First-principles data

r2SCAN+rVV10 predicts that AlMg2CuSe4 (space group #121) has a lattice thermal conductivity along the a axis at 300 K from the Boltzmann transport equation with r2SCAN of 6.01 W/mK, a BTE-calculated b-direction phonon thermal conductivity κph at 300 K in r2SCAN of 6.01 W/mK, a c-axis phonon thermal conductivity κph at T = 300 K (Boltzmann transport equation, r²SCAN meta-GGA) of 5.82 W/mK, a mean free path above which phonons carry half of the heat at 300 K (Boltzmann transport, r²SCAN) of 104.0 nm, an isotopically pure average lattice thermal conductivity at 300 K (r2SCAN, BTE) of 6.07 W/mK and a four-phonon scattering fraction for heat-carrying modes at 300 K from the Boltzmann transport equation with r2SCAN of 18.2 %.

r2SCAN+rVV10 gives the (221) surface of Li2CuSb (space group F-43m) (remark: may be polar) a surface energy γ of 0.7 J m⁻².